zinc-blende BN(100)/monoclinic HfZrO4(001) [ferroelectric hafnia (100)] heterojunction
functional: r2SCAN+rVV10 with HSE06 band edges
VBO (BN − HfZrO4): 1.74 eV
CBO (BN − HfZrO4): 1.82 eV

AgCl(100)/CdTe(110) heterojunction
functional: r2SCAN+rVV10 with HSE06 band edges
VBO (AgCl − CdTe): -0.858 eV
CBO (AgCl − CdTe): 0.210 eV

RbLuS2(0001)/GaP(111)A heterojunction, fit 2
functional: r2SCAN+rVV10 with HSE06 band edges
VBO (RbLuS2 − GaP): 1.34 eV
CBO (RbLuS2 − GaP): 2.36 eV

BaNiO3(10-10)/CaO(100) heterojunction, fit 2
functional: r2SCAN+rVV10 with HSE06 band edges
VBO (BaNiO3 − CaO): -0.965 eV
CBO (BaNiO3 − CaO): -3.08 eV

Na2HgO2(001)/triclinic HfZrO4(101) [baddeleyite (-101)] heterojunction, fit 3
functional: r2SCAN+rVV10 with HSE06 band edges
VBO (Na2HgO2 − HfZrO4): -0.244 eV
CBO (Na2HgO2 − HfZrO4): -2.82 eV

Fm-3m BaF2(110) on P42/mnm TiO2(110)
functional: r2SCAN+rVV10 with HSE06 band edges
VBO (BaF2 − TiO2): -1.65 eV
CBO (BaF2 − TiO2): 3.81 eV

AlAs(110)/CaGa2As2(11-20) heterojunction
functional: r2SCAN+rVV10 with HSE06 band edges
VBO (AlAs − CaGa2As2): -1.66 eV
CBO (AlAs − CaGa2As2): -0.0801 eV

TiO2(101) [I4_1/amd]/NaAlF4(010) heterojunction
functional: r2SCAN+rVV10 with HSE06 band edges
VBO (TiO2 − NaAlF4): 1.36 eV
CBO (TiO2 − NaAlF4): -4.34 eV

ZnSe(110)/ZnCN2(110) heterojunction
functional: r2SCAN+rVV10 with HSE06 band edges
VBO (ZnSe − ZnCN2): 1.14 eV
CBO (ZnSe − ZnCN2): -1.43 eV

InS(101)/hexagonal MoTe2(0001) heterojunction
functional: r2SCAN+rVV10 with HSE06 band edges
VBO (InS − MoTe2): -0.408 eV
CBO (InS − MoTe2): 0.271 eV

SrO2(001)/CaGa2As2(10-14) heterojunction
functional: r2SCAN+rVV10 with HSE06 band edges
VBO (SrO2 − CaGa2As2): -2.86 eV
CBO (SrO2 − CaGa2As2): 1.44 eV

NaYS2(10-14)/cubic La2O3(110) heterojunction
functional: r2SCAN+rVV10 with HSE06 band edges
VBO (NaYS2 − La2O3): 1.36 eV
CBO (NaYS2 − La2O3): -0.373 eV